HSE06 run on Rb17BaMg9OF35 (I4mm) finished: computed E_gap with SO coupling = 5.07 eV
HSEsol run on triclinic Cd27Be6Ga2S35 (cadmium beryllium gallium sulfide) (#1) finished: computed E_gap with SO coupling = 0.82 eV, crystal density = 4.65 g/cm3, energy relative to the most stable decomposition products = 51 meV atom⁻¹
r2SCANh run on triclinic In2Ga13RhO24 (indium gallium rhodium oxide) (#2) finished: computed E_gap with SO coupling = 2.61 eV
r2SCANh run on triclinic Ag1 Bi1 In14 La16 O48 (#1) finished: computed E_gap with SO coupling = 1.71 eV, crystal density = 7.23 g/cm3, energy relative to the most stable decomposition products = 25 meV atom⁻¹
r2SCAN+U run on triclinic Ba4 Cr1 Ni4 O28 P7 (#1) finished: computed E_gap with SO coupling = 1.01 eV
HSE06 run on rhombohedral Sr5Ru3H16 (strontium ruthenium hydride) (#160) finished: computed E_gap with SO coupling = 2.47 eV
HSE06 run on triclinic ordered Cs0.5Rb0.5TeOF5 (#1) finished: computed E_gap with SO coupling = 4.97 eV
HSEsol run on monoclinic Cu1 Mg2 O16 Sb1 W4 (#13) finished: computed E_gap with SO coupling = 2.43 eV, crystal density = 7.11 g/cm3, energy relative to the most stable decomposition products = 41 meV atom⁻¹
r2SCANh run on Ca11ThC24 (C2/m) finished: computed E_gap with SO coupling = 0.31 eV, crystal density = 2.76 g/cm3, energy relative to the most stable decomposition products = 95 meV atom⁻¹
HSE06 run on rhombohedral AgAu3Sc4O8 (silver gold scandium oxide) (#166) finished: computed E_gap with SO coupling = 2.77 eV, crystal density = 7.56 g/cm3, energy relative to the most stable decomposition products = 4 meV atom⁻¹
HSE06 run on Tl9GaTi3O12 (P21) finished: computed E_gap with SO coupling = 2.54 eV
HSE06 run on In7Ga16SbN24 (Pm) finished: computed E_gap with SO coupling = 0.83 eV, crystal density = 6.48 g/cm3, energy relative to the most stable decomposition products = 110 meV atom⁻¹
HSE06 run on rhombohedral Ga15 N15 Si2 (#160) finished: computed E_gap with SO coupling = 1.56 eV
HSE06 run on triclinic La1 Mo1 S12 Ta3 W2 (#2) finished: computed E_gap with SO coupling = 1.22 eV
HSE06 run on monoclinic Ba32 F15 Li1 O48 Y16 (#8) finished: computed E_gap with SO coupling = 1.21 eV
HSE06 run on triclinic Cu1 La8 Li3 Nb4 O24 (#2) finished: computed E_gap with SO coupling = 2.30 eV
HSEsol run on triclinic Cd7 Mg16 S16 Se8 Sn1 (#1) finished: computed E_gap with SO coupling = 2.15 eV, crystal density = 3.47 g/cm3, energy relative to the most stable decomposition products = 85 meV atom⁻¹
HSE06 run on orthorhombic Zn15PdTe15 (zinc palladium telluride) (#25) finished: computed E_gap with SO coupling = 1.27 eV
HSE06 run on Mg23OsMo8O48 (P1) finished: computed E_gap with SO coupling = 1.92 eV, crystal density = 4.55 g/cm3, energy relative to the most stable decomposition products = 79 meV atom⁻¹
HSE06 run on Tl10Sr12O17 (C2/m) finished: computed E_gap with SO coupling = 2.74 eV, energy relative to the most stable decomposition products = 16 meV atom⁻¹
r2SCANh run on orthorhombic O32 Sn11 Te1 Ti4 (#69) finished: computed E_gap with SO coupling = 2.09 eV, crystal density = 6.33 g/cm3, energy relative to the most stable decomposition products = 48 meV atom⁻¹
r2SCANh run on tetragonal Ag8 N16 Nb1 P7 (#81) finished: computed E_gap with SO coupling = 2.67 eV, energy relative to the most stable decomposition products = 134 meV atom⁻¹
r2SCANh run on triclinic Y8PdIn7O24 (yttrium palladium indium oxide) (#2) finished: computed E_gap with SO coupling = 2.20 eV, crystal density = 6.53 g/cm3, energy relative to the most stable decomposition products = 56 meV atom⁻¹
HSE06 run on triclinic B7 Ga24 N32 Nb1 (#1) finished: computed E_gap with SO coupling = 1.60 eV, crystal density = 5.65 g/cm3, energy relative to the most stable decomposition products = 243 meV atom⁻¹